| Formula | Space group | Case | Method | Volume [Å³ per atom] |
|---|---|---|---|---|
| cubic TiNiCuAl | F-43m, No. 216 | external pressure of 8 GPa | PET-OMAD-S (machine-learned potential) | 12.2 |